Calculated properties

Sc2Co2RhSn2 (space group Cm)
functional: DFT (r2SCAN)
average distance d_avg from Co to the 11 nearest atoms: 2.777 Å